Computed values

1. otherwise H-terminated Si(110), reaction Ge2H6(g) → Ge2H5* + H* (dissociative adsorption) at two bonded surface atoms (bare Si and bare Si), surface cell area 1.25 nm²: r²SCAN+rVV10 (remark: other bonds change too; the product isn't quite the equation's) ZPE correction to the reaction energy, separated reactants → product 0.01 eV